We ran DFT-HSE06 on cubic Sr3CaO4 (Pm-3m) and found that its enthalpy of formation is -2.8 eV atom⁻¹. When monoclinic Nb2NiAs (P21/m) is calculated with DFT-r2SCAN, the enthalpy of formation is -0.5 eV atom⁻¹. We ran DFT-PBEsol on monoclinic Sn7Ge5Si2 (Cm) and found that its enthalpy of formation is 0.1 eV atom⁻¹. We ran DFT-r2SCAN on trigonal Fe5RhPt2 (P3m1) (remark: doubtful: it includes the strain energy of another functional's geometry) and found that its enthalpy of formation is 0.0 eV atom⁻¹. We ran LAK on Ta2VWC3 (Cm) (remark: doubtful: it includes the strain energy of another functional's geometry) and found that its enthalpy of formation is -0.5 eV atom⁻¹. When rhombohedral MgFeCl6 (R-3) (ferromagnetic) is calculated with DFT-PBEsol, the enthalpy of formation is -1.0 eV atom⁻¹. We ran r²SCAN+SOC on monoclinic Ti3Si5Ge (C2) and found that its enthalpy of formation is -0.5 eV atom⁻¹. When cubic CaZn (Pm-3m) is calculated with vdW-DF3-opt2 (remark: doubtful: it includes the strain energy of another functional's geometry), the enthalpy of formation is -0.3 eV atom⁻¹. When tetragonal Ni5Pt3 (I-4m2) is calculated with DFT-r2SCAN, the enthalpy of formation is -0.1 eV atom⁻¹. When tetragonal CoNi5Ir (I4mm) is calculated with DFT-r2SCAN, the enthalpy of formation is 0.0 eV atom⁻¹. When Au4AgSn (C2/m) is calculated with DFT-r2SCAN, the enthalpy of formation is 0.0 eV atom⁻¹. We ran BEEF-vdW on trigonal Hg3Zn3S4Te2 (P3m1) and found that its enthalpy of formation is -0.3 eV atom⁻¹. When orthorhombic TiMo2TaSi4 (Pmm2) is calculated with DFT-PBEsol, the enthalpy of formation is -0.4 eV atom⁻¹. We ran WC on tetragonal Sr2RuZnO6 (I4/m) (remark: doubtful: it includes the strain energy of another functional's geometry) and found that its enthalpy of formation is -1.9 eV atom⁻¹. We ran MACE-MPA-0 (machine-learned potential) on orthorhombic YLuCu2In4 (Amm2) and found that its enthalpy of formation is -0.3 eV atom⁻¹. When trigonal AuAgBr6 (P312) is calculated with DFT-PBEsol, the enthalpy of formation is -0.2 eV atom⁻¹. We ran TM on monoclinic Ni2Cu3Pt3Al2 (Pm) (remark: doubtful: it includes the strain energy of another functional's geometry) and found that its enthalpy of formation is -0.2 eV atom⁻¹. When tetragonal Ni8N (P42/mnm) is calculated with DFT-r2SCAN (remark: doubtful), the enthalpy of formation is 0.1 eV atom⁻¹. We ran DFT-PBEsol on tetragonal Sc3Pd2Hg (P4/mmm) and found that its enthalpy of formation is -0.8 eV atom⁻¹. We ran DFT-PBEsol on orthorhombic LaNiGaSi (Cmcm) and found that its enthalpy of formation is -0.8 eV atom⁻¹. We ran DFT-HSE06 on Lu4AlSiNO8 (P21/c) and found that its enthalpy of formation is -3.3 eV atom⁻¹. We ran DFT-r2SCAN on tetragonal Pu2InSi (P4/mmm) (remark: not the ground state) and found that its enthalpy of formation is -0.5 eV atom⁻¹. When orthorhombic Mg4Sn3 (Immm) is calculated with DFT-r2SCAN, the enthalpy of formation is -0.1 eV atom⁻¹. We ran HSE06+D3(BJ) on TaSn3S7Te (P3m1) (remark: doubtful: it includes the strain energy of another functional's geometry) and found that its enthalpy of formation is -0.4 eV atom⁻¹.